{"compound": "Ca5Al2P6", "space_group": "Pbam", "method": "r²SCAN", "E_f [eV atom⁻¹]": -1.21}
{"compound": "Ba3Pt8Sn", "space_group": "R3m", "method": "r²SCAN", "Sn 5p orbital occupancy per atom": 2.4, "E_F-referenced center of mass of the occupied Sn 5p partial DOS [eV]": -3.81}
{"compound": "Zr6RhGa", "space_group": "R-3", "method": "r²SCAN", "bare conduction-electron plasma energy E_p [eV]": 3.11, "lowest plasmon energy ħω_pl [eV]": 16.17, "plasmonic quality factor −ε_1/ε_2 at 633 nm": 0.36, "solar absorptance α_s (opaque) [%]": 34, "visible light transmittance of a 10 nm film [%]": 19, "hyperbolic spectral bandwidth Δ(ħω) [eV]": 0.00}
{"compound": "Ag2Au2Bi", "space_group": "C2/m", "method": "r²SCAN", "ε′(633 nm)": -14, "imaginary relative permittivity (2nk) at 633 nm": 23}
{"compound": "Al2V4O9", "space_group": "C2/c", "method": "r2SCAN+U", "rate of change of the band gap with pressure [meV/GPa]": -6.8, "calculated band gap volume deformation potential [eV]": 1.58, "calculated a_V (lowest direct gap) [eV]": 1.62, "slope of ln(magnetic moment) vs. ln(volume)": 0.22, "bulk modulus (K) [GPa]": 232}
{"compound": "HfZrZn6", "space_group": "P-6m2", "method": "r²SCAN", "E_f [eV atom⁻¹]": -0.28}
{"compound": "In3Se", "space_group": "Imma", "method": "r2SCAN+rVV10", "interband contribution to ε_2 at 0.5 eV": 60, "interband contribution to ε_2 at 0.75 eV": 44, "interband contribution to ε_2 at 1 eV": 34, "interband contribution to ε_2 at 1.25 eV": 29, "interband contribution to ε_2 at 1.5 eV": 25, "interband contribution to ε_2 at 2 eV": 21}
{"compound": "Sr2Co2O5", "space_group": "Cm", "method": "r2SCAN+U", "hole effective mass along the b axis [m0]": 2.0, "hole effective mass m_h* at 4° from the (100) normal [m0]": 2.8, "effective mass of holes at 4° to the c-axis [m0]": 9.0}
{"compound": "Bi2(SeO3)2(SeO4)", "space_group": "C2/c", "method": "r²SCAN", "V_zz(Bi) [×10²¹ V/m²]": -28.0, "asymmetry parameter η of the Bi EFG tensor": 0.28, "magnitude of C_Q(Bi) [MHz]": 286, "frequency of the uppermost Bi NQR line [MHz]": 47.3}
{"compound": "Fe5Si3", "space_group": "Pbam", "method": "r²SCAN", "ρλ product along the least favorable axis [×10⁻¹⁶ Ω m²]": 38.7}
{"compound": "V2CuSb3", "space_group": "P-4m2", "method": "r²SCAN", "average volume per atom [Å³/atom]": 18.4}
{"compound": "Ba2Pd2In3", "space_group": "C2/m", "method": "r²SCAN", "ρλ product along the least favorable axis [×10⁻¹⁶ Ω m²]": 30.4}
{"compound": "C6H4ClIO", "space_group": "P2_1/c", "method": "r2SCAN+rVV10", "magnitude of C_Q(I) [MHz]": 1914, "frequency of the uppermost I NQR line [MHz]": 574, "V_zz(Cl) [×10²¹ V/m²]": 36.2, "asymmetry parameter η of the Cl EFG tensor": 0.12, "magnitude of C_Q(Cl) [MHz]": 71.5, "frequency of the uppermost Cl NQR line [MHz]": 35.8}
{"compound": "ZrPtSn", "space_group": "F-43m", "method": "r²SCAN", "shear modulus G [GPa]": 70.5, "Young's modulus [GPa]": 182, "Poisson ratio (ν)": 0.29, "ρ [g/cm³]": 10.4, "bulk modulus (K) [GPa]": 146, "A_U": 0.07}
{"compound": "CaTa4S8", "space_group": "P6_3/mmc", "method": "r²SCAN", "Ca-3d N(E_F) per eV per Ca atom": 0.077, "Ta-5d N(E_F) per eV per Ta atom": 0.68, "S-3p N(E_F) per eV per S atom": 0.079}
{"compound": "Nb3GaC2", "space_group": "P6_3/mmc", "method": "r²SCAN", "Nb-4d N(E_F) per eV per Nb atom": 0.38, "Ga-4s N(E_F) per eV per Ga atom": 0.009, "Ga-4p N(E_F) per eV per Ga atom": 0.051, "C-2p N(E_F) per eV per C atom": 0.15}